Computed values

crystal & space group & system & method & remark & relative resistivity change in a transverse magnetic field (orbital effect, averaged over three axes, B times mean free path of 100 T nm) [%] & relative resistivity change in a transverse magnetic field (orbital effect, averaged over three axes, B times mean free path of 1000 T nm) [%] & orbital magnetoresistance with field parallel to current (average of three axes, B times mean free path = 100 T nm) [%] & orbital magnetoresistance with field parallel to current (average of three axes, B times mean free path = 1000 T nm) [%] \\
\hline
SrAs$_{3}$ & C2/m & r2SCAN-optimized geometry, lattice parameters a > b > c & r²SCAN + SOC + Boltzmann transport with a constant mean free path & not checked against measurements; without dispersion, so weakly bound layers or chains may lie too far apart; its Fermi surface is small, so slight doping could change this greatly & 6.9 & 260 & 2.8 & 28 \\
TaPt3 & P21/m & r2SCAN structure, axes a < b < c & HSE06 + Boltzmann transport with a constant mean free path & not checked against measurements & 1.5 & 41 & 0.67 & 17 \\
BaPd$_{2}$As$_{2}$ & I4/mmm & geometry optimized at the r²SCAN level & HSE06 + Boltzmann transport with a constant mean free path & not checked against measurements & 5.0 & 72 & 1.8 & 21 \\
Lu$_{3}$Pt$_{4}$ & R$\bar{3}$ & geometry optimized at the r²SCAN level & LAK + Boltzmann transport with a constant mean free path & not checked against measurements & 2.7 & 59 & 1.4 & 25 \\
CuSe$_{2}$ & Pa$\bar{3}$ & geometry optimized at the r²SCAN level & HSE06 + Boltzmann transport with a constant mean free path & not checked against measurements & 0.75 & 23 & 0.32 & 5.2 \\
YTe$_{2}$ & P4/nmm & geometry optimized at the r²SCAN level & HSE06 + Boltzmann transport with a constant mean free path & not checked against measurements; without dispersion, so weakly bound layers or chains may lie too far apart & 1.0 & 50 & 0.19 & 4.0 \\
Lu$_{2}$Ni$_{2}$In & P4/mbm & geometry optimized at the r²SCAN level & r²SCAN + Boltzmann transport with a constant mean free path & not checked against measurements & 3.0 & 68 & 0.79 & 11 \\
Ni2Ga3 & P-3m1 & r2SCAN structure & PBEsol + Boltzmann transport with a constant mean free path & not checked against measurements & 0.79 & 26 & 0.36 & 7.8 \\
SrIn$_{3}$ & P6$_{3}$/mmc & geometry optimized at the r²SCAN level & r²SCAN + Boltzmann transport with a constant mean free path & not checked against measurements & 3.4 & 79 & 1.4 & 23 \\
WCoB & Pnma & r2SCAN-optimized geometry with lattice parameters b < a < c & HSE06 + Boltzmann transport with a constant mean free path & not checked against measurements & 1.2 & 38 & 0.33 & 7.7 \\
L21 AgAuZn$_{2}$ & - & geometry optimized at the r²SCAN level & r²SCAN + SOC + Boltzmann transport with a constant mean free path & not checked against measurements & 0.44 & 18 & 0.22 & 9.4 \\
TaNiTe$_{2}$ & Pmna & r2SCAN-optimized geometry, lattice parameters a > b > c & r²SCAN + Boltzmann transport with a constant mean free path & not checked against measurements; without dispersion, so weakly bound layers or chains may lie too far apart & 2.7 & 63 & 0.62 & 10 \\
YCd3 & Fm-3m & r2SCAN structure & r²SCAN + Boltzmann transport with a constant mean free path & not checked against measurements & 0.33 & 12 & 0.37 & 12 \\
Nb$_{5}$Pt$_{3}$O & P6$_{3}$/mcm & geometry optimized at the r²SCAN level & LAK + Boltzmann transport with a constant mean free path & not checked against measurements & 5.2 & 100 & 2.4 & 33 \\
Rb$_{2}$Au$_{3}$Tl & Pmma & r²SCAN geometry, a < b < c setting & PBEsol + Boltzmann transport with a constant mean free path & not checked against measurements & 3.3 & 140 & 1.2 & 17 \\
B2 YMg & Pm-3m & r2SCAN structure & PBEsol + Boltzmann transport with a constant mean free path & not checked against measurements & 0.69 & 14 & 0.36 & 8.4 \\